| crystal | symmetry | theory | relative energy E_rel (reference: I-4 ordering) [meV per atom] |
|---|---|---|---|
| zinc indium selenide (ZnIn2Se4) | Fmm2 | DFT-PBEsol | 1.534 |